BeIr2LuB (space group I4mm); PBEsol, Reuss's bound at 300 K; PBEsol-calculated K_Reuss at 300 K 148.9 GPa
Zr4TiTe4 (space group I4/m), wavelength: 633, thickness: 10; r²SCAN, from the optical spectrum; free-carrier plasma frequency ω_p 2.56 eV
LaPbO2Cl (space group Cmcm); r²SCAN; static dielectric constant κ 20.0
rock-salt BaO (space group Fm-3m); r²SCAN; electron Fröhlich coupling constant α 2.92; binding energy of the large electron polaron 152.3 meV; Fröhlich coupling constant for holes 4.78; binding energy of the large hole polaron 257.4 meV; ε_∞ (polaron model input) 3.88; total (electronic + ionic) dielectric constant used for polaron modeling 59.3
Sc2PdIn (space group Fm-3m); r²SCAN; volume 20.2 Å³ per atom
GaZn (space group Pnma); r²SCAN; E_f 0.12 eV/atom
KNa2HS2 (space group P63mc); HSE06; theoretical VBM–CBM gap 3.52 eV
LiSiF5 (space group C2/c); r²SCAN, of the electrons alone, at long wavelengths; double refraction 0.022; index of refraction 1.383
Al3Ir4Mg (space group P4/mmm); r²SCAN; resistivity ρ at 300 K 1.6 μΩ cm
Ni9Zn3Na4O16 (space group P-1); r²SCAN; volume 9.4 Å³ per atom
TaInO3 (space group R-3); r²SCAN; net magnetization 0.00 μ_B/atom
NaBH3 (space group C2/m), window: 1500 3000; PBEsol; phonon frequency ω of the strongest Raman-active mode with 1500 < ω < 3000 cm⁻¹ 2216 cm^-1; scattering efficiency S of the strongest band at Raman shifts from 1500 to 3000 cm⁻¹ 251.9 10⁻⁹ per cm and steradian; total Raman scattering efficiency in the 1500–3000 cm⁻¹ range (excluding LO modes) 563.5 10⁻⁹ per cm and steradian; area of the most intense Raman band in the 1500–3000 cm⁻¹ range as a percentage of the full-spectrum area 34 %; maximum phonon frequency ω_max at the Gamma point (no NAC) 2230 cm^-1